First-principles data

* lithium calcium borate in #61: DFT (r2SCAN) net spin moment 0.0 μB/atom
* TaTiGaO₆ in #102: DFT (r2SCAN) ΔH_f -2.9 eV atom⁻¹
* AlSm₄S₂ in #63: r2SCAN+rVV10 (remark: 4f moments left out; the magnetic order is undecided) net spin moment 0.1 μB/atom
* SnPdSr in #62, NM calculation: DFT (r2SCAN) mean atomic volume 25 Å^3/atom
* Ti4TaB6 in Cmmm: DFT (r2SCAN) modulus of rigidity (G) 219 GPa, Young's modulus E 504 GPa
* Bi₂PdCs₂ in #63: DFT (r2SCAN) net spin moment 0.0 μB/atom
* CaPbTi2O6 in Amm2: hybrid DFT (HSE06) calculated E_gap 3.7 eV
* rock-salt BaO in Fm-3m: the RPA on the bulk modulus (on r2SCAN's orbitals) B_0 (RPA) 77 GPa [experiment: bulk modulus 68.5 GPa]